Calculated properties

titanium-doped tetragonal-phase ZrO$_{2}$ (P42/nmc), doping level 6.25% of cation sites, Zr$_{30}$Ti$_{2}$O$_{64}$ SQS supercell, one configuration, matched to the polar phase's (111) plane at +1% biaxial strain, own lowest-energy orientation by LDA (remark: not checked against measurements) -> mean optical permittivity 5.64
thermal ALD of IrSi on Si-terminated IrSi(011) (axes b < a < c) from Ir(Me-amd)(CO)2, then SiH4, then H2, doses: 10 Pa for 2 s then 100 Pa for 10 s then 100 Pa for 10 s, with 5 s purges, Me-amd: N,N'-dimethylacetamidinate by a mean-field microkinetic model on RPBE//rev-vdW-DF2 (worse than guessing on published processes) (remark: this model missed its lab check; growth from the precursor alone may be false; the precursor already loosens a ligand as it lands; the model has no sink for the precursor's carbon, so any that stays limits growth; unlimited, CVD-like growth from an endless supply of gas, off the film's composition, with solid C favoured) -> net Ir growth per cycle (400 °C) 27 atoms/nm², net Si growth per cycle (400 °C) 45 atoms/nm²
a shorted capacitor of polar (Pca21) Hf0.5Zr0.5O2 (111) between Ru(0001) electrodes, 6 cation planes thick, ordered alloy, hcp Ru strained to fit the film, abrupt single-domain model, polarization counted from cubic fluorite, with 1/4 O added for each outermost cation at its top interface, polarized toward the top interface by HSE06 band edges on the r²SCAN+rVV10 line-up (remark: this method missed its lab check) -> electron barrier (interface that the polarization points away from) 2.26 eV, electron barrier (interface that the polarization points toward) 2.39 eV, hole barrier (interface that the polarization points away from) 3.50 eV, hole barrier (interface that the polarization points toward) 3.36 eV
reaction MoO2Cl2(g) + H2O(g) → Mo(s) + 3/2 O2(g) + 2 HCl(g) by RPBE//rev-vdW-DF2 (remark: this method missed its lab check, putting depositions too far uphill) -> electronic reaction energy 7.83 eV, reaction free energy with each gas at 1 bar (200 °C) 6.73 eV, reaction free energy with each gas at 1 bar (300 °C) 6.55 eV, reaction free energy with each gas at 1 bar (400 °C) 6.36 eV